Computed values

GaBeCuSe3 in Cc, window: 150 450 by HSE06 -> Raman shift of the strongest line from 150 to 450 cm⁻¹ calculated with HSE06 198 1/cm, dS/dΩ of the strongest Raman line within 150–450 cm⁻¹ (HSE06) 1177.1 10⁻⁹ per cm and steradian, HSE06-calculated total Raman efficiency S_tot in the 150–450 cm⁻¹ window without LO lines 2965.2 10⁻⁹ per cm and steradian, area of the dominant Raman band in the 150–450 cm⁻¹ window normalised to the whole-spectrum area, from the HSE06 hybrid functional 33 %, ω_max(Γ) in HSE06 without LO-TO splitting 514 1/cm